Calculated properties

alpha-boron (space group R-3m), +1.6% uniaxial strain along [11-20], other dimensions held
functional: HSE03
remark: doubtful
electron effective mass: 0.64 m₀
experiment: unstrained B (β-rhombohedral, R-3m): electron mass = 4.5 m_e

SrCu3Ge4O12 (space group Im-3), +2% biaxial strain in the (001) plane
functional: DFT-PBEsol
highest spin moment of any atom: 0.611 μ_B
elastic strain energy: 9.603 meV per atom
half-trace of the in-plane stress tensor (compression negative): 8.188 GPa

Sr2Pt6Si (space group C2/m), -1.5% uniaxial strain along [100]
functional: DFT-HSE06
density of states N(E) averaged over approximately E_F ± 0.2 eV: 0.248 states/eV per atom
elastic strain energy: 2.240 meV per atom
uniaxial tensile stress (negative in compression): -2.552 GPa

BeCd3Se2Te2 (space group Pmm2), on the lattice of BeHg3Se2Te2
functional: revM11
calculated smallest valence-to-conduction band gap at the same k-point: 5.736 eV
50th-percentile optical transition energy: 10.06 eV

PtWS4 (space group R-3m), on the lattice of PtWSe4
functional: r2SCAN+rVV10
average distance from each atom to its closest neighbor: 2.433 Å
average distance from the S site to its 3 nearest neighbors: 2.433 Å

Fe5Co4Ni (space group P4/m), +1.5% shear strain between [100] and [001]
functional: optPBE-vdW
density of states N(E) averaged over approximately E_F ± 0.2 eV: 0.994 states/eV per atom
spin polarization around the Fermi energy: -72.39 %
highest spin moment of any atom: 2.664 μ_B

Fe3Co3Pd2 (space group Fmmm)
functional: SevenNet-l3i5 (machine-learned potential)
arithmetic mean of the Voigt and Reuss shear moduli: 71.10 GPa
Young's modulus (Voigt–Reuss–Hill average): 187.0 GPa
Hill-averaged Poisson ratio: 0.315
longitudinal wave speed c_L in a polycrystal: 5.316 km s⁻¹
polycrystalline transverse sound velocity: 2.763 km s⁻¹
Debye temperature from elastic wave velocities: 397.5 K

TaFeIrNi (space group Pmmm)
functional: DFT-PBEsol
cell volume per atom: 13 Å³/atom